DFT results

Crystal, Symmetry, System, Theory, Remark, Result, measured
alpha-SnO, "P4/nmm, No. 129", under +1.2% shear between [001] and [110], rVV10, -, calculated smallest direct gap 2.027 eV, unstrained SnO (P4/nmm): smallest direct gap = 2.27 eV
C₇H₃ClN₂O₂, "P1̄, No. 2", "biaxially strained by +2.25% in the (001) plane, cell otherwise fixed", r2SCAN+rVV10, -, calculated smallest direct gap 2.896 eV, -
InNa₅F₈, "I4̄, No. 82", -, mTASK, -, calculated smallest direct gap 7.499 eV, -
FeSi2, Cmce, at 6 GPa, r2SCAN, -, calculated smallest direct gap 1.115 eV, "FeSi2 (β, Cmce): smallest direct gap = 0.89 eV (single crystal, n-type, extrapolated to 0 K, photoconductivity)"
Ne, "P6₃/mmc, No. 194", at a pressure of 1.5 GPa, LDA, -, calculated smallest direct gap 11.80 eV, "Ne (solid, Fm-3m) at ambient pressure: band gap = 21.4 eV (between occupied and unoccupied single-particle bands)"
Mg5Se4Te, R3m, -, HSE06, -, calculated smallest direct gap 2.388 eV, -
Al₈P₅As₃, "Pm, No. 6", -, HISS, -, calculated smallest direct gap 2.428 eV, -
ilmenite-type LiNbO3, R-3, -, TASK, -, calculated smallest direct gap 5.034 eV, "LiNbO3 (R3c): smallest direct gap = 4.3 eV (single crystal, 298 K, direct transition)"
GaMgF₅, "P1̄, No. 2", -, r2SCANh, -, calculated smallest direct gap 6.582 eV, -
C₇H₅P, "Pc, No. 7", "+1% uniaxial deformation along [010], cell otherwise fixed", HSE06+D3, doubtful: the cell may not be fully relaxed, "calculated smallest direct gap 4.185 eV; hole mass (harmonic mean over directions) 2.666 m_e; energy relative to the unstrained cell -0.080 meV/atom; uniaxial stress, positive in tension 0.083 GPa", -
octafluoronaphthalene (C₁₀F₈), -, -, HSE06+D3, -, calculated smallest direct gap 4.082 eV, -
C₁₂H₁₂S₄, "P2₁/c, No. 14", at a pressure of 2 GPa, DD-RSH-CAM, -, calculated smallest direct gap 2.933 eV, -
Cd4Hg2SeTe5, Cm, -, HSE06, -, calculated smallest direct gap 0.816 eV, -
CaK₂Br₄, "I4/mmm, No. 139", in the Rb₂CaBr₄ lattice, DD-PBE0, -, calculated smallest direct gap 6.867 eV, -
C₆Br₆, "P2₁/c, No. 14", -, rVV10, -, calculated smallest direct gap 2.283 eV, -
Cu₂LuLaCa₂Se₆, "Pm, No. 6", -, PBEsol, -, calculated smallest direct gap 0.482 eV, -
GaKTe₂, "I4̄2d, No. 122", in the AgGaTe₂ lattice, MN15, -, calculated smallest direct gap 4.161 eV, -
Sc₄Cu₄Se₇S, "Imm2, No. 44", in the Cu₄In₄Se₇S lattice, PBEsol, -, calculated smallest direct gap 1.317 eV, -
Zn₃Hg₃CdTe₇, "R3m, No. 160", -, r2SCAN, -, calculated smallest direct gap 0.315 eV, -
PtSnS₄, "C2/m, No. 12", -, M05-2X, -, calculated smallest direct gap 4.596 eV, -
Ge₃Si₅, "Fmm2, No. 42", -, HSE06, -, calculated smallest direct gap 1.228 eV, -
VTaIn₆O₈, "Pmm2, No. 25", ε_biax = +0.8% in the (001) plane, r2SCAN, -, calculated smallest direct gap 1.572 eV, -
BaSiF, R-3m, -, HSE03, -, calculated smallest direct gap 0.397 eV, -
C₁₃H₉NSe, "P2₁2₁2₁, No. 19", -, HISS, -, calculated smallest direct gap 3.476 eV, -